Calculated properties

| formula | space group | theory | result |
|---|---|---|---|
| KLiS | P4/nmm | DFT-r2SCAN | hole effective mass in the ab plane 1.1 m_0; c-axis hole effective mass 25 m_0 |
| KLaTeSe | R3m | r2SCAN+rVV10 | hole effective mass in the ab plane 0.72 m_0; c-axis hole effective mass 3.4 m_0 |
| rhombohedral rubidium lead trichloride | R-3 | r2SCAN+rVV10 | hole effective mass in the ab plane 6.1 m_0; c-axis hole effective mass 4.8 m_0 |
| InRhO3 | Pnma | DFT-r2SCAN | m*h,a 2.1 m_0; c-axis hole effective mass 2.1 m_0; hole effective mass along the b axis 3.0 m_0 |
| tetragonal Li4NpS5 | I4/m | DFT-r2SCAN | hole effective mass in the ab plane 2.9 m_0; c-axis hole effective mass 1.6 m_0 |
| trigonal NdSmGeBr2 | P3m1 | r2SCAN+rVV10 | hole effective mass in the ab plane 0.80 m_0; c-axis hole effective mass 13 m_0 |
| monoclinic RbSrTaS4 | P2_1/m | r2SCAN+rVV10 | hole effective mass along the b axis 0.56 m_0; hole mass 18° off [10−1] 3.7 m_0; hole mass 3° off [101] 12 m_0 |
| monoclinic K2AcUSe4 | P2/m | r2SCAN+rVV10 | hole effective mass along the b axis 0.31 m_0; hole mass 2° off the a-axis 4.5 m_0 |
| monoclinic RbK3Na2Br6 | C2/m | r2SCAN+rVV10 | hole mass 10° off [101] 3.7 m_0; hole effective mass along the b axis 3.8 m_0; mh at 23° to [001] 3.9 m_0 |
| trigonal BaZn2P2 | P-3m1 | DFT-r2SCAN | hole effective mass in the ab plane 0.33 m_0; c-axis hole effective mass 0.71 m_0 |
| monoclinic C6H6N2OS2 | P2_1 | r2SCAN+rVV10 | hole effective mass along the b axis 5.0 m_0; c-axis hole effective mass 7.4 m_0; hole effective mass along a* 46 m_0 |
| tetragonal LaPmO2Cl2 | P4mm | DFT-r2SCAN | hole effective mass in the ab plane 1.8 m_0; c-axis hole effective mass 4.1 m_0 |
| Na3Ag3CuF8 | C2/m | DFT-r2SCAN | mh* (21° from c*) 10 m_0; hole effective mass along the b axis 33 m_0 |
| rhombohedral CsNpBr6 | R-3m | r2SCAN+rVV10 | hole effective mass in the ab plane 3.8 m_0; c-axis hole effective mass 13 m_0 |
| triclinic C2H8Br3CuNO | P-1 | r2SCAN+rVV10 | mh at 15° to [001] 8.3 m_0; hole mass 4° off the a-axis 38 m_0 |
| Fe3B7O13F boracite | - | r2SCAN+U | c-axis hole effective mass 48 m_0 |
| trigonal InZrTaO6 | P-31c | DFT-r2SCAN | hole effective mass in the ab plane 7.5 m_0; c-axis hole effective mass 1.1 m_0 |
| orthorhombic RbSi3As3 | Pbam | r2SCAN+rVV10 | c-axis hole effective mass 1.8 m_0; m*h,a 4.1 m_0; hole effective mass along the b axis 6.6 m_0 |
| monoclinic HfV2O6 | C2/m | r2SCAN+U | hole effective mass along the b axis 2.2 m_0; m*h,a 13 m_0 |
| orthorhombic Gd3YV4O16 | C222 | DFT-r2SCAN | hole effective mass along the b axis 4.0 m_0; c-axis hole effective mass 4.5 m_0; m*h,a 7.8 m_0 |
| tetragonal BaSr2CaSb2O | I4mm | r2SCAN+rVV10 | hole effective mass in the ab plane 0.27 m_0; c-axis hole effective mass 12 m_0 |
| monoclinic Ag2AuAlF6 | C2/m | DFT-r2SCAN | hole mass 10° off [10−1] 2.1 m_0; hole mass 9° off [101] 4.4 m_0; hole effective mass along the b axis 9.4 m_0 |
| monoclinic Nd(NO3)(SO4)·3H2O | P2_1/m | r2SCAN+rVV10 | hole effective mass along the b axis 3.7 m_0; hole mass 17° off [10−1] 16 m_0; hole mass 4° off [101] 46 m_0 |
| rhombohedral K2TiTeO6 | R3 | DFT-r2SCAN | hole effective mass in the ab plane 18 m_0; c-axis hole effective mass 38 m_0 |
| trigonal CsBaYCl6 | P-31c | r2SCAN+rVV10 | hole effective mass in the ab plane 19 m_0; c-axis hole effective mass 8.7 m_0 |
| monoclinic NaSrInAs2 | C2/m | r2SCAN+rVV10 | hole effective mass along the b axis 0.17 m_0; mh* (6° from c*) 0.97 m_0; hole mass 6° off the a-axis 9.1 m_0 |
| rhombohedral CaPb2Br6 | R-3m | r2SCAN+rVV10 | hole effective mass in the ab plane 2.4 m_0; c-axis hole effective mass 3.6 m_0 |
| rhombohedral cesium nonachlorodithallate(III) | R-3c | r2SCAN+rVV10 | hole effective mass in the ab plane 1.8 m_0; c-axis hole effective mass 4.1 m_0 |
| hexagonal strontium hexagallate | P6_3mc | DFT-r2SCAN | hole effective mass in the ab plane 1.9 m_0 |
| orthorhombic Ca2NbN3 | Cmce | DFT-r2SCAN | m*h,a 0.39 m_0; c-axis hole effective mass 1.5 m_0; hole effective mass along the b axis 42 m_0 |
| tetragonal LiRuTeO6 | P4_2nm | DFT-r2SCAN | hole effective mass in the ab plane 6.1 m_0; c-axis hole effective mass 3.8 m_0 |
| triclinic BaCaLaSbO6 | P-1 | DFT-r2SCAN | mh* (6° from c*) 1.8 m_0; hole mass 7° off [1−10] 3.3 m_0; hole mass 4° off [110] 20 m_0 |